Simulation summary

A Ge substitutional on Si paired with a N monovacancy in β-silicon nitride (nitrogen site having 3 silicon neighbours, mean distance 1.73 Å, excess of spin-up over spin-down worth 0 μB at charge +3 and 1 μB at charge +2) was studied in HISS (remark: one charge is never the lowest (negative U); one vibration describes it poorly; such values missed their lab check), where its electron–phonon coupling strength (Huang–Rhys factor) in charge state +3, from the geometry of charge state +2 equals 84, its effective phonon energy ħΩ in charge state +3, along the +3/+2 configuration coordinate equals 18 meV, its electron–phonon coupling strength (Huang–Rhys factor) in charge state +2, from the geometry of charge state +3 equals 79, its effective phonon energy ħΩ in charge state +2, along the +3/+2 configuration coordinate equals 27 meV and its PL FWHM (0 K, electron capture, initial charge +3) equals 0.52 eV.

Si on Hf's site in monoclinic HfO2 in P21/c (net spin 0 μB at charge 0 and 1 μB at charge -1, in a metastable form at charge 0) was studied in r²SCAN (remark: one vibration describes it poorly; from an extrapolated curve; such values missed their lab check), where its electron–phonon coupling strength (Huang–Rhys factor) in charge state -1, from the geometry of charge state 0 equals 71.

Within HSE, Ir on Al's site in alpha-Al2O3 in R-3c (net spin 2 μB at charge -2 and 1 μB at charge -3) (remark: one charge is never the lowest (negative U); the spin is unsure; one vibration describes it poorly; such values missed their lab check) is found to have an electron–phonon coupling strength (Huang–Rhys factor) in charge state -2, from the geometry of charge state -3 of 100, an effective phonon energy ħΩ in charge state -2, along the -2/-3 configuration coordinate of 22 meV, an effective phonon energy ħΩ in charge state -3, along the -2/-3 configuration coordinate of 30 meV and a photoluminescence linewidth at 0 K for recombination of a valence-band hole with the defect in charge state -3 of 0.57 eV.

Within DD-r2SCAN, a P substitutional on O in c-indium oxide (M_tot = 1 μ_B at q = +4, M_tot = 0 μ_B at q = +3) (remark: it has rearranged away from the named sites; one charge is never the lowest (negative U); one vibration describes it poorly; such values missed their lab check) is found to have an electron–phonon coupling strength (Huang–Rhys factor) in charge state +4, from the geometry of charge state +3 of 50, an effective phonon energy ħΩ in charge state +4, along the +4/+3 configuration coordinate of 20 meV, an electron–phonon coupling strength (Huang–Rhys factor) in charge state +3, from the geometry of charge state +4 of 47, an effective phonon energy ħΩ in charge state +3, along the +4/+3 configuration coordinate of 15 meV and a PL FWHM (0 K, electron capture, initial charge +4) of 0.31 eV.

A Ga substitutional on Si paired with the H interstitial in α-quartz silica (M_tot = 0 μ_B at q = 0, M_tot = 1 μ_B at q = -1) was studied in DD-r2SCAN (remark: it has rearranged away from the named sites; one charge is never the lowest (negative U); one vibration describes it poorly; from an extrapolated curve; such values missed their lab check), where its electron–phonon coupling strength (Huang–Rhys factor) in charge state -1, from the geometry of charge state 0 equals 81.

Within HISS, interstitial H next to interstitial O in InGaZnO4 in P2/m (with its cations ordered, net spin 0 μB at charge +1 and 1 μB at charge 0, in a metastable form at charge +1) (remark: a lower electronic state was found; one charge is never the lowest (negative U); one vibration describes it poorly; from an extrapolated curve; such values missed their lab check) is found to have an electron–phonon coupling strength (Huang–Rhys factor) in charge state 0, from the geometry of charge state +1 of 160.

Interstitial C in β-Ga2O3 in C2/m (net spin 0 μB at charge 0 and 1 μB at charge -1, in a metastable form at charge 0) was studied in HISS (remark: a lower electronic state was found; one vibration describes it poorly; from an extrapolated curve; such values missed their lab check), where its electron–phonon coupling strength (Huang–Rhys factor) in charge state -1, from the geometry of charge state 0 equals 83.

Interstitial Ge in diamond-cubic Ge in Fd-3m (net spin 0 μB at charge +2 and 1 μB at charge +1) was studied in HISS (remark: one charge is never the lowest (negative U); one vibration describes it poorly; such values missed their lab check), where its electron–phonon coupling strength (Huang–Rhys factor) in charge state +2, from the geometry of charge state +1 equals 63, its effective phonon energy ħΩ in charge state +2, along the +2/+1 configuration coordinate equals 17 meV and its effective phonon energy ħΩ in charge state +1, along the +2/+1 configuration coordinate equals 11 meV.

A Mn substitutional on La in hexagonal lanthanum oxide (M_tot = 4 μ_B at q = 0, M_tot = 5 μ_B at q = -1) was studied in r²SCAN (remark: one vibration describes it poorly; from an extrapolated curve; such values missed their lab check), where its electron–phonon coupling strength (Huang–Rhys factor) in charge state -1, from the geometry of charge state 0 equals 81.

The Fe interstitial paired with the H interstitial in diamond cubic silicon in Fd-3m, no. 227 (spin magnetic moments of 2 and 3 μB in charge states +1 and 0, respectively, metastable in charge state 0) was studied in HISS (remark: one vibration describes it poorly; such values missed their lab check), where its electron–phonon coupling strength (Huang–Rhys factor) in charge state +1, from the geometry of charge state 0 equals 11, its effective phonon energy ħΩ in charge state +1, along the +1/0 configuration coordinate equals 41 meV, its electron–phonon coupling strength (Huang–Rhys factor) in charge state 0, from the geometry of charge state +1 equals 17, its effective phonon energy ħΩ in charge state 0, along the +1/0 configuration coordinate equals 31 meV and its photoluminescence linewidth at 0 K for recombination of a valence-band hole with the defect in charge state 0 equals 0.13 eV.

A Pt substitutional on Hf in ordered Hf0.5Zr0.5O2 in Pc, no. 7 (spin magnetic moments of 1 and 0 μB in charge states -1 and -2, respectively, metastable in charge state -2) was studied in HSE (remark: one vibration describes it poorly; such values missed their lab check), where its electron–phonon coupling strength (Huang–Rhys factor) in charge state -1, from the geometry of charge state -2 equals 42, its effective phonon energy ħΩ in charge state -1, along the -1/-2 configuration coordinate equals 29 meV, its electron–phonon coupling strength (Huang–Rhys factor) in charge state -2, from the geometry of charge state -1 equals 43, its effective phonon energy ħΩ in charge state -2, along the -1/-2 configuration coordinate equals 30 meV and its PL FWHM (0 K, electron capture, initial charge -1) equals 0.52 eV.

Within HISS, a Rh substitutional on Zn in zincite (zinc oxide) (M_tot = 2 μ_B at q = +1, M_tot = 3 μ_B at q = 0) (remark: a lower electronic state was found; one vibration describes it poorly; such values missed their lab check) is found to have an electron–phonon coupling strength (Huang–Rhys factor) in charge state +1, from the geometry of charge state 0 of 34, an effective phonon energy ħΩ in charge state +1, along the +1/0 configuration coordinate of 40 meV, an electron–phonon coupling strength (Huang–Rhys factor) in charge state 0, from the geometry of charge state +1 of 57 and an effective phonon energy ħΩ in charge state 0, along the +1/0 configuration coordinate of 40 meV.

A Te substitutional on O in m-zirconia (oxygen site having 3 zirconium neighbours, mean distance 2.09 Å, excess of spin-up over spin-down worth 0 μB at charge +8 and 1 μB at charge +7) was studied in HISS (remark: it has rearranged away from the named sites; one charge is never the lowest (negative U); an unsure charge correction; one vibration describes it poorly; such values missed their lab check), where its electron–phonon coupling strength (Huang–Rhys factor) in charge state +8, from the geometry of charge state +7 equals 64, its effective phonon energy ħΩ in charge state +8, along the +8/+7 configuration coordinate equals 36 meV, its electron–phonon coupling strength (Huang–Rhys factor) in charge state +7, from the geometry of charge state +8 equals 75, its effective phonon energy ħΩ in charge state +7, along the +8/+7 configuration coordinate equals 30 meV and its PL FWHM (0 K, electron capture, initial charge +8) equals 0.40 eV.

Within DD-r2SCAN, a Sb substitutional on Si paired with a Ge monovacancy in zinc-blende Si0.5Ge0.5 (ordered compound, not a random alloy, M_tot(q = -1) = 0 μB, M_tot(q = -2) = 1 μB) (remark: it has rearranged away from the named sites; the same atoms are lower as another defect; a lower electronic state was found; one vibration describes it poorly; such values missed their lab check) is found to have an electron–phonon coupling strength (Huang–Rhys factor) in charge state -1, from the geometry of charge state -2 of 1.5, an effective phonon energy ħΩ in charge state -1, along the -1/-2 configuration coordinate of 11 meV, an electron–phonon coupling strength (Huang–Rhys factor) in charge state -2, from the geometry of charge state -1 of 27, an effective phonon energy ħΩ in charge state -2, along the -1/-2 configuration coordinate of 9 meV and a PL FWHM (0 K, electron capture, initial charge -1) of 0.05 eV.

Within HISS, a Li substitutional on In in zinc-blende indium phosphide (M_tot = 0 μ_B at q = 0, M_tot = 1 μ_B at q = -1) (remark: one vibration describes it poorly; from an extrapolated curve; such values missed their lab check) is found to have an electron–phonon coupling strength (Huang–Rhys factor) in charge state 0, from the geometry of charge state -1 of 40.

A vacancy of Si in Si2N2O in Cmc21 (net spin 0 μB at charge -2 and 1 μB at charge -3, in a metastable form at charge -2) was studied in HSE (remark: a lower electronic state was found; one vibration describes it poorly; such values missed their lab check), where its electron–phonon coupling strength (Huang–Rhys factor) in charge state -2, from the geometry of charge state -3 equals 35, its effective phonon energy ħΩ in charge state -2, along the -2/-3 configuration coordinate equals 54 meV, its electron–phonon coupling strength (Huang–Rhys factor) in charge state -3, from the geometry of charge state -2 equals 160 and its effective phonon energy ħΩ in charge state -3, along the -2/-3 configuration coordinate equals 22 meV.